Calculated properties

Task: estimate the HSE06 result for P21/c monoclinic Hf₀.₅Zr₀.₅O₂ with 3.12% Al and 3.12% Sc cation-site substitution and 1.56% compensating O-site vacancies (no applied stress, one SQS realization with cell contents Hf₁₅Zr₁₅AlScO₆₃) (remark: not checked against measurements).
Answer: mean optical permittivity 4.33

Q: What does PBEsol + Landauer transport give for interstitial H at the Σ5 (210)[001] symmetric tilt grain boundary in CsCl-type NiAl (1.36 solute atoms per nm²) (remark: the same calculation in r2SCAN missed its lab check on pure metals' clean boundaries; may not be converged)?
A: The specific resistance added to the clean boundary's is 0.017 fΩ m², the specific resistance is 0.800 fΩ m², the mean electron reflection probability is 45.0 % and the Landauer conductance per area is 0.5627 ×10¹⁵ S/m².

Task: estimate the B2GP-PLYP-D3(BJ)//ωB97X-D3(BJ) result for the gas-phase dissociative electron attachment e⁻ + InMe(iBu) → InMe⁻ + iBu (remark: not checked against measurements).
Answer: thermochemical threshold energy at 0 K 0.81 eV

Task: estimate the HSE06-D3(BJ)//r²SCAN+rVV10 result for the reaction O-H* + SiMe2(nBu)(NMe2) → O-SiMe2(nBu)* + HNMe2 (SiMe2(nBu)(NMe2) = butyl(dimethylamino)dimethylsilane) on amorphous HfO₂ surface with an OH density of 6.7 nm⁻² (1.19 nm² supercell) (remark: not checked against measurements; one patch of a glass that a learned potential made).
Answer: reaction energy (from the separated reactants to the adsorbed products) -2.25 eV, reaction energy (from the separated reactants to the separated products) -1.32 eV and desorption energy of the gaseous product 0.93 eV

Task: estimate the r2SCAN result for manganese substituting for germanium (Mn_Ge) in rutile germanium(IV) oxide (most favourable atomic arrangement for each defect charge) (remark: not checked against measurements).
Answer: relaxation volume (charge -1, Fermi level at the valence band top) 5.8 Å³ and relaxation volume (charge -1, Fermi level at the conduction band bottom) -2.4 Å³

Q: What does RPBE//rev-vdW-DF2 give for COH on the mixed hafnium/nitrogen-terminated HfN (100) surface (remark: the same calculation in rev-vdW-DF2 missed its lab check; the program warned about an electronic state)?
A: The formation energy (against CH4(g), H2O(g) and H2(g)) is 3.38 eV.

Task: estimate the r²SCAN-D4//PBE0-D3(BJ) result for the gas-phase reaction GeH3(OEt) → GeH4 + MeCHO (remark: not checked against measurements).
Answer: reaction enthalpy at 298 K 79.9 kJ/mol

Task: estimate the r2SCAN result for an O atom (bonded to 4 In; 2.65 Å from the defect) at an O vacancy holding two H (charge +2; as one H on metal and a hydroxyl; the missing O was bonded to 3 In and 1 Ga; nearest metals In at 2.2 Å, In at 2.2 Å, In at 2.3 Å, Ga at 2.4 Å and In at 3.1 Å) in amorphous In-Ga-Zn-O (In:Ga:Zn = 4:1:1) (remark: such values missed their lab check; a learned potential made the glass).
Answer: quadrupole coupling C_Q of ¹⁷O 2.95 MHz and field-gradient asymmetry η 0.69

Task: estimate the CCSD(T)//ωB97X-D3(BJ) result for gaseous YI3 (name: yttrium triiodide) (remark: not checked against measurements; probably a little low, as the bonds to iodine come out too short).
Answer: vertical electron affinity 1.63 eV and anion vertical detachment energy 1.82 eV

Q: What does transition-state theory on r²SCAN+rVV10 give for the etch step *Ru + *O → RuO(g) (the Ru is an adatom, and takes O from the terrace) on Ru(0001) with 1.0×10¹⁴ cm⁻² O adsorbed on the terrace (1.01 nm² surface cell) (remark: not checked against measurements; the products lie above the transition state)?
A: The log10 of the rate constant of crossing the barrier in s⁻¹ (25 °C) is 6.1, the log10 of the rate constant of crossing the barrier in s⁻¹ (250 °C) is 9.2 and the log10 of the rate constant of crossing the barrier in s⁻¹ (600 °C) is 10.8.

Q: What does harmonic transition-state theory on RPBE//rev-vdW-DF2 give for the dissociation of adsorbed AlClI into adsorbed AlI and Cl on the Al/Sc-terminated Al₃Sc(111) surface?
A: The log10 of the forward rate constant in s⁻¹ (200 °C) is 10.7, the log10 of the forward rate constant in s⁻¹ (300 °C) is 11.0, the log10 of the forward rate constant in s⁻¹ (400 °C) is 11.3 and the log10 of the backward rate constant in s⁻¹ (300 °C, per site at unit coverages) is 10.4.

Q: What does r2SCAN give for interstitial H (charge 0; as H on metal; nearest metals Zn at 1.8 Å, Ga at 2.3 Å, Zn at 2.4 Å, Ga at 2.5 Å and Ga at 3.3 Å) in a-InGaZnO₄ cooled at a rate of 270 × 10¹² K/s (remark: not checked against measurements; a learned potential made the glass; the structure isn't a minimum in HSE06; this form is never the stable one in HSE06)?
A: The standard deviation of the whole ESR pattern from In, Ga and H hyperfine splittings is 18.6 mT, the standard deviation of the whole ESR pattern from In, Ga and H hyperfine splittings (without the nucleus that adds most) is 4.7 mT and the participation ratio of the spin (as a share of a cell of about 170 atoms) is 0.033.

Q: What does ωB97M-V/SMD//B3LYP-D4 give for the second transition state in the aqueous cleavage of the Si-O bond of Si(OH)3-OAl(OH)3⁻ (a cluster model of a silicate of Al) by water (3 further explicit waters, in pure water, associative path; at this point: Si-O breaks)?
A: The Si-O Wiberg bond order (bond to the leaving group) is 0.23, the intrinsic atomic orbital charge on the central Si is 1.89 e and the intrinsic atomic orbital charge on the leaving O is -0.91 e.

Task: estimate the ωB97M(2)//PBE0-D3(BJ) result for the gas-phase reaction Fe(hfac)3 + H2O → Fe(OH)(hfac)2 + Hhfac (hfac: hexafluoroacetylacetonato) (remark: not checked against measurements; the saddle lies below the separated products; a ground state's spin is unsure; the barrier from the reactants' complex may be much higher).
Answer: activation enthalpy at 298 K (one step, from separated reactants) 71.6 kJ/mol

Q: What does HSE06 + one-dimensional multiphonon theory give for arsenic substituting for oxygen (As_O) in monoclinic gallium sesquioxide (O site surrounded by 3 Ga atoms averaging 1.91 Å away, m_tot(q = +2) = 1 μB, m_tot(q = +1) = 0 μB, q = +1 not in its ground-state configuration) (remark: one charge is never the lowest (negative U); the host also self-traps holes; the repulsion is overstated; such values missed their lab check badly, and real capture can be far faster)?
A: The direct multiphonon capture cross-section at 300 K (hole capture at charge +1) is 1.1e-23 cm², the direct multiphonon capture cross-section at 450 K (hole capture at charge +1) is 2.2e-22 cm², the direct multiphonon capture coefficient at 300 K (hole capture at charge +1) is 6.4e-17 cm³/s and the activation energy of the capture cross-section near 300 K (hole capture at charge +1) is 0.19 eV.

Task: estimate the r2SCAN result for an O atom (bonded to 2 Hf at 1.99 to 2.10 Å and 1 Zr at 2.13 Å; 3.6 Å into the orthorhombic Hf0.5Zr0.5O2 from the electrode's outer plane that the polarization points away from) in a stack of orthorhombic Hf0.5Zr0.5O2 between TiN(111) electrodes (remark: one small model of the interface; the stack's own moments are left out).
Answer: Bader charge of O (ground state) -1.36 e and gain of electrons on the atom with a core hole (in the bands within about 1 eV of the Fermi level) 0.00